DFT results

a C vacancy near the interface of SiO2 on 4H-SiC(11-20), 0.8 Å into the 4H-SiC from interface 2, at a site bonded to 1 O + 3 Si | HSE06 (remark: one site in one model; a charge may be bound only by the small cell; this method missed its lab check) | 29Si isotropic hyperfine interaction at the main spin-bearing atom, charge state -3 -123.1 MHz